Task: estimate the hybrid DFT (HSE06) result for Ba3 Ge2 O6 Sr1 in P-3m1, No. 164 (under biaxial strain of +1% in the (10-10) plane).
Answer: computed electronic band gap 3.08 eV